With rev-vdW-DF2, we obtain for Al(CH3)2 on Al/Co-terminated CoAl(110) (remark: some starts fell apart, so it may be short-lived) a shortest Al–Co bond length between adsorbate and surface of 2.57 angstrom, a shortest aluminum-aluminum bond from adsorbate to surface of 2.87 angstrom, an intra-adsorbate Al–C bond length of 1.99 angstrom and an intra-adsorbate C–H bond length of 1.10 angstrom.
Calculations on AlEt3 adsorbed on bare Co(0001) (coverage 1.19 per nm², intact) with vdW-DF2 (remark: partly dissociated, with a bond stretched by over 18%; at best metastable, as a reacted form is lower in r2SCAN+rVV10) yield a shortest bond from adsorbate Al to surface Co of 2.60 angstrom.